Computed values

Formula, Case, Functional, Remark, Result
amorphous InGaZnO4, "Zn atom (bonded to 5 O; to 4 O without the defect; 3.43 Å from the defect) at an O vacancy holding two H (charge +2; as one H on metal and a hydroxyl; the missing O was bonded to 1 In and 2 Ga; nearest metals Ga at 1.9 Å, Ga at 2.1 Å, In at 2.3 Å, Zn at 2.9 Å and Zn at 3.1 Å)", r2SCAN, "not checked against measurements; a learned potential made the glass; includes a lasting rearrangement of the glass; without the cell's charged background, about 0.2 eV higher per unit of positive charge; with the core hole its sign may differ", "ΔE_B(Zn 1s, initial state) with respect to the pristine-film Zn average 0.09 eV; initial-state ΔBE(Zn 1s) vs. the same atom without the defect -0.28 eV"
α-cristobalite SiO2(101) with 4.9 single silanols per nm², "reaction O-AlCl2* + H2O → O-AlCl(OH)* + HCl (co-reactant's ligand exchange; following O-H* + AlCl3 → O-AlCl2* + HCl; the grafted Al is bonded to one O and one OH of the surface), 1.63 nm² cell", ωB97M-V//r2SCAN+rVV10, not checked against measurements, "adsorption energy prior to reaction, negative for binding -0.89 eV; E(separated products) − E(separated reactants) 0.23 eV; energy of the separated products relative to the separated reactants, at the best site found 0.13 eV; energy of the adsorbed products relative to the separated reactants, before desorption -0.13 eV; desorption energy of the gas-phase product 0.35 eV"